Relaxed structures from a DFT study of Ag on Cd's site next to Cl on Te's site in CdTe (F-43m)

They can include metastable forms, forms that only their symmetry keeps from distorting, and reference structures, such as a clean host or a free molecule. Many lattices were held, and may come from another functional. Learned potentials proposed many of the starting structures, and made any amorphous part.

A supercell with the defect (1 Ag, 107 Cd, 1 Cl and 107 Te atoms), relaxed in r2SCAN:
216
Lattice="0 0 19.6721 0 19.6724 0 -19.6724 0 0" pbc="T T T"
Cd -6.567 -0.002 0.002
Cd -16.41 3.264 0.039
Cd -9.836 3.28 0.001
Cd -6.565 6.561 0
Cd -16.393 9.837 0.001
Cd -9.835 9.837 0
Cd -13.112 13.108 0
Cd -0.002 13.106 0.002
Cd -3.322 16.352 0.017
Te -11.48 1.641 1.637
Te -4.872 1.608 1.618
Te -14.745 4.928 1.637
Te -8.18 4.901 1.644
Te -1.637 4.924 1.638
Te -18.031 8.193 1.637
Te -11.471 8.201 1.644
Te -4.92 8.197 1.64
Te -14.771 11.492 1.644
Te -8.195 11.478 1.641
Te -1.638 11.467 1.639
Te -18.064 14.801 1.618
Te -11.476 14.752 1.64
Te -14.749 18.035 1.638
Te -8.206 18.034 1.639
Te -18.041 1.632 1.654
Te -4.928 14.744 1.674
Cl -1.884 17.787 1.886
Cd -16.382 0.035 3.249
Cd -19.637 3.292 3.249
Cd -9.847 0.005 3.278
Cd -6.526 3.25 3.267
Cd -13.12 3.282 3.278
Cd -9.83 6.547 3.273
Cd -16.391 6.553 3.277
Cd -3.274 6.558 3.273
Cd -19.668 9.826 3.278
Cd -13.126 9.843 3.274
Cd -6.564 9.828 3.277
Cd -16.424 13.147 3.267
Cd -9.845 13.109 3.277
Cd -3.285 13.078 3.285
Cd -13.115 16.4 3.272
Cd -6.596 16.388 3.285
Cd -0.021 16.355 3.318
Cd -3.32 19.654 3.321
Te -14.746 1.638 4.928
Te -8.19 1.636 4.91
Te -1.617 1.608 4.873
Te -18.034 4.928 4.928
Te -11.473 4.917 4.917
Te -4.909 4.908 4.91
Te -14.755 8.199 4.917
Te -8.197 8.19 4.919
Te -1.64 8.197 4.92
Te -18.036 11.482 4.91
Te -11.482 11.475 4.919
Te -4.928 11.463 4.928
Te -8.21 14.744 4.928
Te -1.672 14.743 4.929
Te -14.764 14.763 4.909
Te -11.476 18.032 4.92
Te -4.928 17.998 4.929
Te -18.064 18.055 4.872
Cd -3.267 3.25 6.526
Cd -16.424 16.405 6.526
Cd -13.112 0 6.564
Cd -6.56 0.004 6.56
Cd -16.392 3.281 6.552
Cd -9.832 3.277 6.552
Cd -6.552 6.547 6.551
Cd -13.115 6.558 6.554
Cd -0.001 6.562 6.564
Cd -16.395 9.841 6.552
Cd -9.84 9.833 6.555
Cd -3.278 9.828 6.563
Cd -19.668 13.112 6.56
Cd -13.126 13.121 6.551
Cd -6.565 13.109 6.564
Cd -9.845 16.395 6.563
Cd -3.285 16.387 6.595
Cd -0.002 19.67 6.567
Te -18.033 1.639 8.194
Te -11.471 1.64 8.197
Te -4.91 1.636 8.19
Te -14.753 4.919 8.195
Te -8.195 4.916 8.194
Te -1.644 4.901 8.181
Te -18.032 8.201 8.197
Te -11.476 8.196 8.197
Te -4.919 8.19 8.197
Te -14.756 11.477 8.195
Te -8.202 11.471 8.201
Te -1.641 11.477 8.195
Te -4.928 14.744 8.21
Te -18.036 14.761 8.19
Te -11.482 14.753 8.197
Te -14.771 18.028 8.18
Te -8.195 18.03 8.194
Te -1.639 18.033 8.206
Cd -16.393 -0.001 9.836
Cd -9.835 0 9.834
Cd -3.279 0.005 9.846
Cd -13.115 3.28 9.835
Cd -6.553 3.278 9.831
Cd -0.001 3.28 9.836
Cd -3.274 6.547 9.83
Cd -16.393 6.558 9.835
Cd -9.835 6.556 9.835
Cd -13.116 9.837 9.835
Cd -6.556 9.833 9.839
Cd 0 9.837 9.835
Cd -16.395 13.12 9.832
Cd -9.84 13.117 9.839
Cd -3.278 13.109 9.844
Cd -19.667 16.394 9.846
Cd -13.126 16.398 9.829
Cd -6.564 16.395 9.844
Te -14.755 1.641 11.474
Te -8.197 1.64 11.47
Te -1.637 1.641 11.479
Te -18.031 4.917 11.474
Te -11.475 4.918 11.475
Te -4.917 4.917 11.473
Te -14.754 8.197 11.475
Te -8.197 8.196 11.476
Te -1.644 8.201 11.471
Te -18.032 11.475 11.471
Te -11.476 11.475 11.476
Te -4.919 11.475 11.482
Te -14.755 14.755 11.473
Te -8.197 14.753 11.482
Te -1.64 14.752 11.475
Te -18.031 18.035 11.479
Te -11.471 18.028 11.471
Te -4.92 18.032 11.476
Cd -19.66 0.012 13.126
Cd -13.108 0.002 13.107
Cd -6.565 0 13.111
Cd -16.401 3.272 13.124
Cd -9.835 3.28 13.115
Cd -3.278 3.282 13.119
Cd -19.67 6.565 13.107
Cd -13.116 6.557 13.115
Cd -6.554 6.558 13.114
Cd -16.393 9.837 13.115
Cd -9.835 9.837 13.116
Cd -3.274 9.843 13.125
Cd -13.115 13.118 13.114
Cd -6.552 13.121 13.125
Cd -0.001 13.108 13.111
Cd -16.391 16.395 13.119
Cd -9.83 16.398 13.125
Cd -3.273 16.399 13.114
Te -4.927 1.638 14.745
Te -1.637 4.928 14.744
Te -18.034 14.744 14.745
Te -14.744 18.035 14.744
Te -1.637 18.035 14.748
Te -18.031 1.642 14.771
Te -11.473 1.641 14.755
Te -14.754 4.918 14.754
Te -8.195 4.919 14.753
Te -18.031 8.199 14.755
Te -11.474 8.197 14.754
Te -4.917 8.199 14.756
Te -14.753 11.477 14.753
Te -8.195 11.477 14.757
Te -1.644 11.492 14.771
Te -11.473 14.755 14.755
Te -4.909 14.763 14.764
Te -8.181 18.028 14.771
Cd -9.836 -0.001 16.392
Cd -3.248 0.035 16.38
Cd -13.125 3.272 16.4
Cd -6.552 3.281 16.391
Cd -0.039 3.264 16.408
Cd -16.401 6.548 16.4
Cd -9.835 6.558 16.393
Cd -3.278 6.553 16.39
Cd -13.115 9.837 16.393
Cd -6.553 9.841 16.395
Cd -0.001 9.836 16.393
Cd -16.392 13.12 16.391
Cd -9.832 13.12 16.394
Cd -3.267 13.147 16.422
Cd -19.636 16.424 16.38
Cd -13.12 16.395 16.39
Cd -6.526 16.406 16.421
Cd -16.409 19.635 16.408
Te -14.771 1.642 18.031
Te -8.193 1.639 18.033
Te -1.653 1.632 18.04
Te -18.031 4.901 18.031
Te -11.473 4.917 18.031
Te -4.927 4.926 18.034
Te -14.755 8.199 18.031
Te -8.196 8.201 18.032
Te -1.637 8.193 18.031
Te -18.033 11.479 18.033
Te -11.47 11.475 18.032
Te -4.91 11.483 18.036
Te -14.745 14.744 18.034
Te -8.19 14.762 18.036
Te -18.039 18.019 18.04
Te -11.479 18.036 18.031
Te -1.616 14.801 18.063
Te -4.873 18.055 18.063
Ag -19.368 0.304 19.368
Cd -3.248 3.291 19.637
Cd -16.381 16.423 19.637
Cd -13.127 0.012 19.66
Cd -19.661 6.546 19.66
Cd -13.108 6.565 19.67
Cd -3.279 9.826 19.667
Cd -6.56 13.113 19.668
Cd -9.847 16.394 19.667

The perfect crystal (CdTe), relaxed in r2SCAN with the lattice held:
{"group": "F-43m", "cell": {"a": 6.557}, "sites": [["Cd", "4d", 0.25, 0.25, 0.75], ["Te", "4a", 0, 0, 0]]}

A supercell with the defect (1 Ag, 107 Cd and 108 Te atoms, charge -1), relaxed in r2SCAN:
216
Lattice="0 0 19.6721 0 19.6724 0 -19.6724 0 0" pbc="T T T"
Cd -19.646 0.041 0.027
Cd -6.558 0.001 0.006
Cd -16.435 3.252 0.027
Cd -9.85 3.268 0.011
Cd -3.272 3.279 0.001
Cd -13.126 6.544 0.011
Cd -6.559 6.555 0.002
Cd 0 6.551 0.001
Cd -16.394 9.836 0.005
Cd -9.839 9.835 0.002
Cd -3.276 9.837 0.002
Cd -19.661 13.129 0.011
Cd -13.115 13.121 0.001
Cd -6.557 13.118 0.002
Cd -16.351 16.42 0.026
Cd -9.843 16.394 0
Cd -3.265 16.405 0.011
Cd -13.141 19.632 0.026
Te -11.492 1.64 1.639
Te -4.913 1.637 1.642
Te -14.754 4.902 1.64
Te -8.197 4.916 1.639
Te -1.644 4.922 1.642
Te -18.031 8.192 1.642
Te -11.478 8.196 1.639
Te -4.919 8.198 1.639
Te -14.756 11.48 1.642
Te -8.195 11.474 1.639
Te -1.637 11.476 1.639
Te -11.471 14.749 1.642
Te -18.032 14.77 1.639
Te -4.917 14.756 1.639
Te -8.202 18.035 1.642
Te -1.623 18.033 1.64
Te -18.005 1.612 1.667
Te -14.782 18.061 1.666
Cd -19.646 3.252 3.238
Cd -13.142 16.421 3.237
Ag -16.395 0.001 3.275
Cd -9.861 0.001 3.278
Cd -3.254 0 3.279
Cd -13.142 3.252 3.32
Cd -6.557 3.274 3.279
Cd -16.394 6.534 3.278
Cd -9.837 6.557 3.279
Cd -3.278 6.557 3.279
Cd -19.667 9.836 3.279
Cd -13.12 9.836 3.279
Cd -6.558 9.836 3.279
Cd -16.394 13.139 3.278
Cd -9.837 13.116 3.278
Cd -3.279 13.115 3.279
Cd -19.645 16.421 3.32
Cd -6.558 16.399 3.279
Te -14.784 1.61 4.887
Te -8.202 1.637 4.916
Te -1.622 1.638 4.919
Te -18.033 4.902 4.918
Te -11.471 4.923 4.916
Te -4.917 4.916 4.92
Te -14.756 8.192 4.916
Te -8.195 8.198 4.92
Te -1.637 8.196 4.92
Te -18.031 11.48 4.916
Te -11.478 11.476 4.919
Te -4.92 11.474 4.92
Te -1.644 14.75 4.916
Te -14.754 14.771 4.918
Te -8.198 14.757 4.919
Te -11.492 18.034 4.918
Te -4.913 18.035 4.916
Te -18.003 18.062 4.887
Cd -13.143 0.043 6.529
Cd -16.351 3.252 6.529
Cd -3.264 3.267 6.546
Cd -19.661 6.544 6.546
Cd -13.127 13.129 6.546
Cd -16.435 16.421 6.529
Cd -9.851 16.406 6.545
Cd -19.644 19.63 6.529
Cd -6.558 0.001 6.552
Cd -9.843 3.279 6.557
Cd -13.116 6.551 6.557
Cd -6.556 6.555 6.556
Cd -16.394 9.836 6.552
Cd -9.839 9.838 6.556
Cd -3.276 9.835 6.556
Cd -6.559 13.118 6.556
Cd 0.001 13.122 6.556
Cd -3.272 16.394 6.557
Te -18.033 1.639 8.18
Te -11.471 1.638 8.201
Te -4.917 1.64 8.194
Te -14.756 4.923 8.201
Te -8.196 4.918 8.197
Te -1.637 4.916 8.195
Te -18.034 8.196 8.194
Te -11.475 8.197 8.197
Te -4.917 8.196 8.197
Te -14.753 11.477 8.194
Te -8.197 11.476 8.197
Te -1.639 11.475 8.197
Te -18.031 14.75 8.201
Te -11.477 14.756 8.195
Te -4.919 14.754 8.197
Te -14.755 18.034 8.18
Te -8.198 18.033 8.194
Te -1.643 18.035 8.201
Cd -16.394 0.001 9.812
Cd -9.838 0.002 9.835
Cd -3.278 0 9.835
Cd -19.661 3.267 9.822
Cd -13.116 3.279 9.829
Cd -6.556 3.278 9.833
Cd -16.393 6.557 9.835
Cd -9.837 6.557 9.834
Cd -3.275 6.553 9.831
Cd -13.117 9.838 9.832
Cd -6.558 9.837 9.834
Cd 0.002 9.835 9.832
Cd -16.394 13.116 9.835
Cd -9.841 13.12 9.831
Cd -3.278 13.116 9.834
Cd -13.127 16.406 9.822
Cd -6.559 16.396 9.832
Cd 0.001 16.395 9.829
Te -14.756 1.638 11.47
Te -8.195 1.641 11.476
Te -1.637 1.64 11.474
Te -18.034 4.916 11.474
Te -11.475 4.919 11.476
Te -4.917 4.918 11.475
Te -14.753 8.198 11.477
Te -8.196 8.197 11.475
Te -1.639 8.196 11.475
Te -18.034 11.474 11.477
Te -11.475 11.476 11.475
Te -4.918 11.475 11.476
Te -14.753 14.757 11.474
Te -8.197 14.754 11.475
Te -1.639 14.754 11.476
Te -18.031 18.035 11.471
Te -11.478 18.033 11.474
Te -4.919 18.032 11.477
Cd -19.667 0.001 13.115
Cd -13.12 0.001 13.114
Cd -6.558 0.001 13.114
Cd -16.394 3.274 13.115
Cd -9.839 3.278 13.115
Cd -3.275 3.278 13.113
Cd -13.117 6.555 13.116
Cd -6.557 6.556 13.114
Cd 0.001 6.554 13.113
Cd -16.394 9.836 13.114
Cd -9.838 9.836 13.114
Cd -3.277 9.836 13.114
Cd -13.117 13.118 13.113
Cd -6.558 13.117 13.114
Cd 0.001 13.118 13.116
Cd -16.394 16.399 13.115
Cd -9.84 16.396 13.113
Cd -3.276 16.396 13.116
Te -18.03 1.637 14.759
Te -11.477 1.641 14.755
Te -4.919 1.641 14.753
Te -14.753 4.916 14.755
Te -8.197 4.918 14.755
Te -1.639 4.918 14.754
Te -18.034 8.198 14.753
Te -11.475 8.196 14.755
Te -4.918 8.197 14.754
Te -14.753 11.474 14.753
Te -8.196 11.475 14.754
Te -1.639 11.476 14.755
Te -18.034 14.756 14.755
Te -11.475 14.754 14.753
Te -4.917 14.754 14.755
Te -14.756 18.035 14.759
Te -8.195 18.032 14.752
Te -1.637 18.032 14.756
Cd -16.393 0.001 16.417
Cd -9.836 0.001 16.393
Cd -3.279 0.001 16.394
Cd -13.126 3.268 16.407
Cd -6.558 3.278 16.396
Cd 0.001 3.279 16.4
Cd -16.394 6.557 16.394
Cd -9.84 6.554 16.397
Cd -3.278 6.556 16.395
Cd -13.117 9.835 16.396
Cd -6.558 9.836 16.395
Cd 0.001 9.837 16.396
Cd -16.393 13.115 16.393
Cd -9.838 13.116 16.394
Cd -3.275 13.119 16.397
Cd -19.661 16.405 16.407
Cd -13.115 16.395 16.4
Cd -6.557 16.396 16.396
Te -14.754 1.64 18.049
Te -8.197 1.641 18.035
Te -1.644 1.637 18.029
Te -18.031 4.923 18.029
Te -11.477 4.917 18.035
Te -4.918 4.918 18.033
Te -14.753 8.196 18.035
Te -8.197 8.196 18.033
Te -1.639 8.197 18.033
Te -18.034 11.476 18.035
Te -11.475 11.474 18.033
Te -4.917 11.476 18.033
Te -14.755 14.749 18.028
Te -8.196 14.754 18.033
Te -1.638 14.756 18.035
Te -18.032 18.033 18.049
Te -11.47 18.035 18.028
Te -4.917 18.032 18.036

A supercell with the defect (108 Cd, 1 Cl and 107 Te atoms, charge +1), relaxed in r2SCAN:
216
Lattice="0 0 19.6721 0 19.6724 0 -19.6724 0 0" pbc="T T T"
Cd -6.592 -0.001 0.002
Cd -16.404 3.269 0
Cd -9.839 3.284 0.001
Cd -3.279 3.314 0.002
Cd -13.118 6.554 0.002
Cd -6.563 6.56 0.001
Cd -16.389 9.834 -0.001
Cd -9.834 9.84 0.002
Cd -13.113 13.111 0
Cd -6.548 13.125 0
Cd 0 13.081 0.001
Cd -16.359 16.395 0.001
Te -11.476 1.642 1.64
Te -4.897 1.619 1.614
Te -14.764 4.908 1.637
Te -8.186 4.907 1.641
Te -1.64 4.934 1.64
Te -18.03 8.197 1.638
Te -11.475 8.197 1.639
Te -4.921 8.197 1.639
Te -14.765 11.486 1.641
Te -8.187 11.486 1.638
Te -1.639 11.46 1.639
Te -18.054 14.776 1.614
Te -11.476 14.751 1.639
Te -14.739 18.033 1.64
Te -8.212 18.033 1.64
Cl -1.638 18.028 1.648
Te -18.052 1.621 1.668
Te -4.899 14.773 1.668
Cd -9.848 0.006 3.285
Cd -3.333 0.055 3.338
Cd -13.113 3.284 3.278
Cd -6.547 3.269 3.279
Cd -0.002 3.315 3.279
Cd -16.389 6.561 3.277
Cd -9.833 6.554 3.276
Cd -3.285 6.569 3.284
Cd -19.667 9.826 3.284
Cd -13.119 9.84 3.275
Cd -6.563 9.834 3.278
Cd -16.405 13.126 3.278
Cd -9.839 13.11 3.278
Cd -3.277 13.08 3.278
Cd -19.625 16.346 3.327
Cd -13.105 16.389 3.284
Cd -6.593 16.395 3.278
Cd -16.359 19.67 3.279
Te -14.751 1.643 4.921
Te -8.19 1.635 4.913
Te -1.611 1.621 4.902
Te -18.029 4.922 4.921
Te -11.474 4.917 4.917
Te -4.913 4.912 4.914
Te -14.755 8.199 4.917
Te -8.196 8.195 4.917
Te -1.639 8.197 4.922
Te -18.037 11.482 4.913
Te -11.478 11.476 4.917
Te -4.921 11.472 4.921
Te -14.76 14.759 4.914
Te -8.201 14.751 4.922
Te -1.665 14.774 4.899
Te -11.476 18.033 4.922
Te -4.899 18.005 4.901
Te -18.053 18.058 4.899
Cd -6.548 0 6.547
Cd -3.279 3.271 6.549
Cd 0.001 13.125 6.547
Cd -16.404 16.393 6.548
Cd -13.113 0 6.562
Cd 0 -0.001 6.594
Cd -16.39 3.283 6.561
Cd -9.834 3.279 6.556
Cd -13.114 6.559 6.556
Cd -6.557 6.555 6.556
Cd 0 6.561 6.562
Cd -16.394 9.839 6.557
Cd -9.838 9.835 6.557
Cd -3.278 9.834 6.563
Cd -13.118 13.115 6.557
Cd -6.562 13.111 6.561
Cd -9.839 16.394 6.562
Cd -3.277 16.393 6.593
Te -18.028 1.643 8.202
Te -11.473 1.639 8.195
Te -4.914 1.635 8.19
Te -14.753 4.919 8.198
Te -8.196 4.917 8.195
Te -1.64 4.91 8.187
Te -18.033 8.199 8.197
Te -11.476 8.197 8.197
Te -4.918 8.195 8.196
Te -14.755 11.476 8.196
Te -8.198 11.474 8.197
Te -1.637 11.485 8.187
Te -4.922 14.75 8.201
Te -18.037 14.758 8.191
Te -11.478 14.754 8.196
Te -14.764 18.031 8.187
Te -8.187 18.034 8.187
Te -1.639 18.032 8.213
Cd -16.387 0 9.839
Cd -9.834 -0.002 9.832
Cd -3.285 0.006 9.846
Cd -13.114 3.279 9.837
Cd -6.558 3.279 9.832
Cd 0 3.285 9.839
Cd -16.393 6.559 9.838
Cd -9.837 6.558 9.836
Cd -3.277 6.556 9.833
Cd -13.115 9.836 9.836
Cd -6.558 9.835 9.837
Cd -0.002 9.839 9.833
Cd -16.393 13.115 9.834
Cd -9.838 13.114 9.837
Cd -3.279 13.109 9.838
Cd -19.667 16.387 9.847
Cd -13.118 16.395 9.833
Cd -6.564 16.394 9.838
Te -14.754 1.639 11.478
Te -8.197 1.639 11.472
Te -1.64 1.643 11.475
Te -18.033 4.918 11.478
Te -11.475 4.918 11.476
Te -4.918 4.918 11.472
Te -14.754 8.197 11.476
Te -8.197 8.197 11.475
Te -1.639 8.197 11.476
Te -18.033 11.476 11.474
Te -11.475 11.475 11.476
Te -4.918 11.476 11.477
Te -14.754 14.754 11.474
Te -8.196 14.754 11.477
Te -1.639 14.75 11.475
Te -18.029 18.033 11.475
Te -11.475 18.033 11.475
Te -4.922 18.033 11.474
Cd -19.667 0.006 13.102
Cd -13.117 -0.002 13.117
Cd -6.564 -0.001 13.11
Cd -16.394 3.279 13.117
Cd -9.838 3.279 13.113
Cd -3.279 3.284 13.111
Cd -13.115 6.557 13.116
Cd -6.558 6.559 13.113
Cd -0.002 6.555 13.117
Cd -16.393 9.835 13.114
Cd -9.836 9.836 13.115
Cd -3.277 9.839 13.117
Cd -13.113 13.115 13.114
Cd -6.558 13.115 13.117
Cd -0.001 13.11 13.112
Cd -16.388 16.395 13.111
Cd -9.833 16.395 13.117
Cd -3.285 16.388 13.102
Te -4.922 1.643 14.749
Te -18.03 14.751 14.75
Te -1.64 18.033 14.736
Te -18.038 1.635 14.76
Te -11.477 1.639 14.755
Te -14.755 4.916 14.756
Te -8.198 4.919 14.754
Te -1.639 4.909 14.763
Te -18.033 8.194 14.756
Te -11.475 8.197 14.755
Te -4.918 8.199 14.755
Te -14.753 11.475 14.754
Te -8.195 11.477 14.756
Te -1.641 11.486 14.764
Te -11.473 14.755 14.755
Te -4.914 14.759 14.76
Te -14.763 18.035 14.763
Te -8.187 18.032 14.763
Cd -16.403 0 16.401
Cd -9.838 0 16.388
Cd -3.279 -0.001 16.356
Cd -13.118 3.278 16.395
Cd -6.561 3.282 16.39
Cd -0.001 3.27 16.401
Cd -16.394 6.554 16.394
Cd -9.837 6.559 16.394
Cd -3.279 6.56 16.388
Cd -13.114 9.835 16.394
Cd -6.557 9.84 16.394
Cd -0.001 9.834 16.388
Cd -16.39 13.112 16.389
Cd -9.833 13.116 16.394
Cd -3.279 13.125 16.402
Cd -13.112 16.395 16.388
Cd -6.549 16.394 16.402
Cd -0.002 16.396 16.356
Te -14.761 1.634 18.038
Te -8.2 1.642 18.031
Te -18.038 4.911 18.038
Te -11.477 4.917 18.034
Te -4.922 4.921 18.03
Te -14.755 8.194 18.033
Te -8.196 8.199 18.034
Te -1.64 8.197 18.029
Te -18.03 11.473 18.029
Te -11.473 11.477 18.033
Te -4.913 11.483 18.037
Te -14.751 14.752 18.029
Te -8.19 14.759 18.038
Te -11.475 18.033 18.03
Te -1.668 1.621 18.05
Te -1.612 14.774 18.051
Te -18.052 18.006 18.05
Te -4.899 18.06 18.052
Cd -19.612 0.062 19.61
Cd -3.337 16.336 19.615
Cd -13.105 0.005 19.666
Cd -19.667 6.569 19.666
Cd -3.285 9.826 19.666
Cd -9.847 16.389 19.666
